- HfZrO4 (space group Pc, monoclinic), F incorporated on the O sublattice adjacent to W incorporated on the Hf sublattice (FO–WHf), polar orthorhombic phase, Hf and Zr in alternate (001) planes, charge +1, spin 1, on the O site with 2 Hf and 1 Zr at a mean 2.11 Å, about C1 symmetry: DD-PBE0 on HSE06 geometries net spin on all the F atoms 0.06 electrons, net spin on all the Hf atoms 0.02 electrons, net spin on all the O atoms 0.37 electrons, net spin on all the W atoms 1.51 electrons, net spin on all the Zr atoms 0.04 electrons
- breaking in water of the silicon–oxygen bond of SiF3-OSiH3, a cluster mimicking SiO2, by NH2OH binding through its own oxygen, 3 further explicit waters, etchant at 1 mol/L, associative path: B3LYP-D4/C-PCM (remark: this method missed its lab check) Gibbs energy rise at 25 °C (between the two points that set ωB97M-V's barrier) 41.4 kJ/mol